When thermal atomic layer deposition of Ni2Al3 from NiCl2 followed by AlH(CH3)2 on the Al-terminated Ni2Al3(10-11) surface (doses: 10 Pa for 2 s then 100 Pa for 10 s, with 5 s purges) is calculated with a mean-field microkinetic model on r2SCAN+rVV10//rev-vdW-DF2 (worse than guessing on published processes) (remark: this model missed its lab check; growth may be false or begin too cold, as the functionals may put it too far downhill; growth from the precursor alone may be false; unlimited, CVD-like growth from an endless supply of gas, off the film's composition, with solid C favoured; the amount may depend on the film's assumed reach; the co-reactant alone keeps depositing its own metal), the net Al deposition per ALD cycle at 400 °C is 1.9e+06 atoms/nm² and the net Ni deposition per ALD cycle at 400 °C is 30 atoms/nm².

We ran DFT-PBEsol on the solute Ga on the (111) surface of Cu [Fm-3m] (unreconstructed, with the A step (close-packed, with a square microfacet), on the vicinal (557) surface with terraces 12.4 Å wide, one Ga per 7.6 Å of step, with Ga as an adatom on the terrace, in an hcp hollow) (remark: converged only to about 0.04 eV) and found that its work function change relative to the clean surface is -0.23 eV.

We ran harmonic transition-state theory on r2SCAN+rVV10//rev-vdW-DF2 on the reaction Ru(hfac)2(CO)2* → Ru(hfac)2(CO)* + CO* on Ru(0001) precovered with 3.8 CO per nm² (1.59 nm² cell, hfac: hexafluoroacetylacetonate) (remark: the same calculation in rev-vdW-DF2 missed its lab check on clean surfaces' barriers; may be too fast, as any rise to the separated fragments isn't counted) and found that its log10 kf(200 °C) in s⁻¹ is 11.5, its log10 kf(300 °C) in s⁻¹ is 11.8 and its log10 kf(400 °C) in s⁻¹ is 12.0.

When an O atom (bonded to 1 Ga and 3 Zn; 2.78 Å from the defect) (the higher in coupling of 2 such) at an O vacancy holding one H (charge -1; as H on metal; the missing O was bonded to 2 Ga and 1 Zn; nearest metals Ga at 1.6 Å, Zn at 2.0 Å, Ga at 2.9 Å, Zn at 3.0 Å and Zn at 3.3 Å) in amorphous Ga-Zn mixed oxide with a molar Ga-to-Zn ratio of 1:5 is calculated with HSE06 on r2SCAN geometries (remark: such values missed their lab check; a learned potential made the glass; metals trap two of the electrons, and in HSE06 such forms are almost never as stable as charge +1), the C_Q(¹⁷O) is 2.98 MHz.

When Cr_Hf in ordered Hf0.5Zr0.5O2 [Pc, No. 7] (polar orthorhombic phase, Hf and Zr in alternate (001) planes, charge -1, spin 3/2, about C1 symmetry, nucleus: Hf with 7 O at 2.04 to 2.26 Å, 3.43 Å from the atom with the most spin) is calculated with PBEsol on HSE06 geometries, the Voronoi atomic spin population ρ is 0.003 electrons.

We ran DFT (r2SCAN) on WSi2 (C11b) (211) twin boundary with As on Si sites (substituting for Si 2.0 Å from the boundary plane, one solute atom per 0.85 nm²) (remark: not checked against measurements) and found that its energy of the segregated solute minus that of the solute on a substitutional site in bulk WSi2 is 0.04 eV.

When 2H-MoS2 (space group P63/mmc) with Re replacing 3.12% of the Mo atoms (5.8×10²⁰ cm⁻³) (bulk layered crystal, periodic array of neutral dopants, at the undoped r2SCAN+rVV10 lattice, no spin-orbit coupling) is calculated with r2SCAN on r2SCAN+rVV10 geometries (remark: not checked against measurements), the M_rms·V_cell for dopant scattering of electrons (q = 1.14 Å⁻¹, states 0.01 eV from Ec) is 120 eV Å³.

We ran DFT (r2SCAN) on an In atom (with a share of the trapped electrons; neighbours O at 2.11, 2.22 and 2.25 Å; nearest metal In at 2.92 Å; 2.64 Å from the defect) at interstitial H (charge -1; as a hydroxyl; nearest metals Ga at 2.3 Å, Ga at 2.5 Å, In at 2.6 Å, In at 3.1 Å and In at 3.2 Å) in amorphous In-Ga-Zn oxide (In:Ga:Zn = 3:2:1) (remark: a learned potential made the glass; metals trap two of the electrons, and in HSE06 such forms are almost never as stable as charge +1; includes a lasting rearrangement of the glass) and found that its sphere-projected s population difference for the same atom (defective minus defect-free) is 0.21.

When a Si atom (in C3H9ClSbSiTe; bonded to 3 C and Te) of the adsorbed product of the step O-SbCl2* + Te(SiMe3)2 → O-SbCl(Te(SiMe3))* + SiMe3Cl (earlier: SbCl3 binds at O-H and loses Cl as HCl) on α-cristobalite SiO2 (101) with silanol number αOH = 4.9 nm⁻² (single silanols) (coverage 0.61 per nm²) is calculated with r2SCAN ΔSCF on r2SCAN+rVV10 geometries (remark: not checked against measurements; the product may have lower forms), the initial-state part of the Si 2p3/2 shift (relative to Si bonded to 3 C and Te in gaseous Te(SiMe3)2) is 0.42 eV.

We ran DFT (r2SCAN) on the V_Sb–Be_Ga center in zinc-blende gallium antimonide (in its lowest form at each charge) (remark: not checked against measurements) and found that its lowest eigenvalue of the elastic dipole tensor in charge state 0 (positive for lattice expansion) is -16.4 eV, its intermediate principal elastic dipole component, charge 0 (sign convention: positive = expansive) is -6.0 eV and its largest principal value of the elastic dipole tensor in charge state 0 (positive for lattice expansion) is -3.3 eV.

We ran r2SCAN+rVV10 on the etch step Cl(g) → Cl (on the site's own Si), with the surface's Si-Si and Si-Si (the named bond) parted, and Si-Cl formed (the first reaction of Cl• near the Si-Si back bond of (*Si)2SiCl2; once the site has reacted with 1 Cl2) on Si(111) with one Cl on each top Si atom (1.15 nm² cell) (remark: not checked against measurements; an adsorbed atom starts beneath the surface; includes the strain of a crowded layer; without the halogen atom's spin-orbit coupling) and found that its reactant adsorption energy before reaction (negative means binding) is -0.40 eV.

We ran HSE06 (partly with r2SCAN force constants) + T-matrix and Boltzmann transport on N_i in 4H-silicon carbide [P6_3mc, No. 186] (4H polytype, charge -1, no free-carrier scattering, 1e20 defects/cm³, averaged over directions) (remark: the same calculation in r2SCAN missed its lab check on dopants that give free carriers; the defect's scattering is probably a little low; from a small supercell, whose images affect the defect strongly) and found that its lattice thermal conductivity κL at 300 K with the defect modeled as a massless force-constant perturbation is 189 W/m-K.

We ran r2SCAN with HSE06 band edges on Ir on Al's site in YAG (Y3Al5O12) [Ia-3d] (on the 16a site with 6 O neighbours at a mean 1.92 Å, in the growth that favours it most, with chemical potentials relative to the elements of 0 eV for Ir and -6.28 eV for Al) (remark: not checked against measurements) and found that its defect formation energy at the valence band maximum (q = +2) is -3.24 eV, its defect formation energy at the valence band maximum (q = +1) is -1.63 eV, its defect formation energy at the valence band maximum (q = 0) is 1.07 eV, its defect formation energy at the valence band maximum (q = -1) is 6.85 eV, its defect formation energy at the valence band maximum (q = -2) is 12.57 eV and its ΔHf (EF = E_VBM + Eg/2) is 1.07 eV.

We ran rev-vdW-DF2//r2SCAN+rVV10 on the tetragonal SrTiO3(001) surface with SrO termination, bare to begin with, plus 0.8 adsorbed HCl per nm² (1.21 nm² cell) and found that its surface-modification-induced change in vacuum level relative to the electrostatic potential at the slab center is 1.05 eV.

We ran HSE06 on r2SCAN geometries on a Ga atom (bonded to 4 O; 2.95 Å from the defect) at an O vacancy holding two H (charge 0; as two H on metals; the missing O was bonded to 2 In and 1 Ga; nearest metals Ga at 1.8 Å, In at 2.1 Å, In at 2.5 Å, Ga at 3.0 Å and Zn at 3.0 Å) in amorphous In-Ga-Zn oxide (In:Ga:Zn = 2:3:1) (remark: such values missed their lab check; a learned potential made the glass; the sign means little, as η is near 1) and found that its C_Q(⁷¹Ga) is 6.8 MHz.

When P on O's site in wurtzite ZnO [P63mc] (net spin 0 μB at charge +1 and 1 μB at charge 0) is calculated with DD-r2SCAN (remark: one charge is never the lowest (negative U); a lower electronic state was found; one vibration describes it poorly; such values missed their lab check), the SHR in charge state +1, from the geometry of charge state 0 is 27, the ħω_eff, charge state q = +1, along the +1/0 configuration coordinate is 42 meV and the ħω_eff, charge state q = 0, along the +1/0 configuration coordinate is 34 meV.

We ran ωB97M-V/SMD//B3LYP-D4 on the intermediate in the aqueous cleavage of the In-N bond of In(NH2)2(NH3)-NHIn(NH2)2(NH3) (a cluster model of InN) by HF with H3O⁺ (3 further explicit waters, etchant at 1 mol/L, its parts already together, a path on which the metal first binds the new group; at this point: with the bond whole and a new group other than water on the metal) and found that its In–N(leaving group) Wiberg bond index is 0.45, its IAO atomic charge at the In centre is 1.53 e and its q_IAO(leaving N) is -1.00 e.

We ran transition-state theory on PBEsol with r2SCAN+rVV10's prefactor on a single Au adatom at an A step (with a square microfacet) of Mg(0001) (remark: the same calculation in r2SCAN+rVV10 missed its lab check on barriers; the adatom is metastable, as it's lower once it enters or rearranges the surface; only a scale, as the barrier is under 3 kT) and found that its adatom jump rate per path on the terrace at 25 °C is 2.5e+11 s⁻¹, its adatom jump rate per path on the terrace at 100 °C is 3.2e+11 s⁻¹, its adatom jump rate per path on the terrace at 250 °C is 4.2e+11 s⁻¹ and its adatom jump rate per path on the terrace at 400 °C is 4.9e+11 s⁻¹.

When Ni on Ga's site in Ga3AlP4 [P-43m] (an ordered alloy, in the growth that favours it most, with chemical potentials relative to the elements of -0.66 eV for Ni and -0.74 eV for Ga) is calculated with r2SCAN with HSE06 band edges (remark: not converged with the cell's size; not checked against measurements), the defect formation energy at the valence band maximum (q = +1) is 1.92 eV.

When a single Ni adatom at an A step (with a square microfacet) of Au(111) is calculated with r2SCAN+rVV10 (remark: this method missed its lab check on barriers), the upper-terrace diffusion barrier (hopping) is 0.155 eV, the hopping activation energy along the base of the step is 0.619 eV, the energy barrier for an adatom at the upper step edge to hop down to the lower terrace is 0.397 eV, the Schwoebel barrier for hopping over the step edge (descent saddle less terrace saddle) is 0.194 eV, the descent saddle-point energy for the exchange mechanism, relative to the upper-edge adsorption site is 0.065 eV and the saddle-point energy for step descent by exchange relative to the terrace-diffusion saddle point is -0.138 eV.

We ran PBEsol ΔSCF on r2SCAN geometries on the Sn_In–O_P center in zinc-blende indium phosphide [F-43m, No. 216] (charge 0, atom: Sn with 3 P at 2.61 Å and 1 O at 3.09 Å, part of the defect) (remark: such values missed their lab check, which had only other elements; one k-point can split like atoms by about 0.3 eV) and found that its Sn 3d core-level binding energy shift relative to substitutional Sn on the In site in charge state +1 is -1.11 eV.

When F randomly substituted for Si in TiSi2 (titanium disilicide) [Fddd, No. 70] (2.9 per 100 lattice sites, or 4% of the Si sites, atoms at rest, averaged over directions) is calculated with PBEsol + Kubo-Greenwood, the residual electrical resistivity is 80.4 μΩ-cm and the ratio of residual resistivity ρ0 to defect content is 28 μΩ cm per % of sites.

When a free-standing 3.01 nm thick (0001) film of Ti [P63/mmc] (13 atomic layers, 300 K, current along [11-20]) is calculated with DFT (r2SCAN) (remark: not checked against measurements; magnetic here, unlike the bulk, perhaps spuriously; functionals differ widely on its moments), the ballistic conductance per width G/W at -0.2 eV relative to the Fermi level is 19.9 G₀/nm, the ballistic conductance per width G/W at -0.1 eV relative to the Fermi level is 20.6 G₀/nm, the ballistic conductance per width G/W at +0.1 eV relative to the Fermi level is 26.4 G₀/nm and the ballistic conductance per width G/W at +0.2 eV relative to the Fermi level is 34.1 G₀/nm.

We ran binary-encounter-Bethe (BEB) theory on G0W0 levels//ωB97X-D3(BJ) on gaseous XeF2 (name: xenon difluoride) (remark: this method missed its lab check) and found that its maximum of the total ionization cross section σ_ion(E) for electron collisions is 6.81 Å².

When C interstitial near the interface of SiO2 on both c-plane faces of 4H-SiC (model no. 3) (1.5 Å into the 4H-SiC from interface 1, the Si face, (0001), of 4H-SiC against SiO2, bonded to 2 C + 1 Si at charge +2, bonded to 1 C + 3 Si at charge -2) is calculated with hybrid DFT (HSE06) (remark: one site in one model; the defect moves or rebonds away from this site; its depth differs with its charge; this method missed its lab check), the E(+2/+1) − EV in terms of the 4H-SiC valence band edge is 0.29 eV, the +2/+1 transition level below the CBM of 4H-SiC is 2.84 eV, the defect level (+2/+1) above EV of a-SiO2 is 2.80 eV, the energy from the +2/+1 transition level up to the amorphous SiO2 CBM is 4.67 eV, the E(+1/0) − EV in terms of the 4H-SiC valence band edge is 1.29 eV and the +1/0 transition level below the CBM of 4H-SiC is 1.84 eV.

When Ge_Mo in Mo3Si (trimolybdenum silicide) [Pm-3n, No. 223] is calculated with DFT (r2SCAN) (remark: not checked against measurements), the heat of solution of germanium (references: bulk Ge and bulk Mo) is 2.21 eV.

We ran ωB97M-V/C-PCM//B3LYP-D4 on Hf–N bond cleavage in Hf(OH)3-NHHf(OH)3 (a cluster model of the oxidized hafnium nitride surface) by F⁻ in aqueous solution (3 further explicit waters, etchant at 1 mol/L, a path on which the metal first binds the new group) (remark: this method missed its lab check; the change with temperature is unreliable; the metal has fewer neighbors than in many solids, so may react far more easily than its film; the metal may hold too few waters; ωB97M-V's barriers on metals are below measured ones; forms with a further bridge, which can be much lower, were left out) and found that its log10 of the Eyring rate constant per bond (s⁻¹) at 80 °C and 1 M etchant is 3.0.

We ran one-shot HSE06 on r2SCAN+rVV10 orbitals and geometries on a free-standing (111) slab of monoclinic (P21/c) ZrO2 with 6 cation layers (bare, doped with 2 N for O and 1 O vacancy per 49 Å² cell, dopants in the outermost cation layer) (remark: not checked against measurements; the k-mesh can miss a band edge) and found that its ionization potential (IP) at the face nearest the dopants is 6.64 eV, its ionization potential on the side away from the dopants is 7.31 eV, its dopant-side electron affinity is 1.98 eV, its depth of the conduction band minimum below the vacuum level of the far face is 2.66 eV and its calculated VBM–CBM gap (counting any surface states) is 4.66 eV.

When the 24-formula-unit anatase TiO2 cell containing 2 Y_Ti and 1 oxygen vacancy (V_O) (lowest arrangement found, stress-free, space group Pm, the ideal anatase cell's axes a ≤ b) is calculated with DFT-PBEsol (remark: not checked against measurements), the length of lattice vector a is 3.790 Å, the lattice constant b is 3.791 Å, the unit-cell edge length c is 9.811 Å, the unit-cell volume per formula unit (V/Z) is 35.24 Å^3 and the maximum deviation of the cell angles from 90° is 0.1 °.

We ran hybrid DFT (HSE06) on Sn on Ga's site with added H near the interface of amorphous HfO2 on amorphous InGa3Zn2O8 (1.2 Å into the amorphous InGa3Zn2O8 from interface 1) (remark: one site in one model; one charge is only metastable; the glass itself may hold the carrier; includes a wider rearrangement of the stack; its depth differs with its charge; this method missed its lab check) and found that its defect level (+2/0) above EV of a-InGa3Zn2O8 is 3.64 eV.

We ran rev-vdW-DF2 on dissociation of adsorbed Si2H6 into 2 adsorbed SiH3 on Rh(211) at a Cl precoverage of 5.6 nm⁻² (1.07 nm² cell) (remark: this method missed its lab check on clean surfaces' barriers; an adsorbed state may be short-lived; the path may rise further; only an estimate, as no saddle converged; the top lies below the separated reactants or products) and found that its transition-state energy relative to the separately adsorbed products is 3.94 eV.

When diffusion of the O interstitial or interstitialcy along the (11-22) twin boundary in WC-type TaN is calculated with DFT-PBEsol (remark: not checked against measurements), the migration energy along [1-100] is 2.44 eV, the migration energy along [11-2-3] is 0.40 eV, the lowest-direction migration energy relative to bulk is -3.20 eV and the migration barrier in the easiest direction minus the bulk's, plus the segregation energy is -7.09 eV.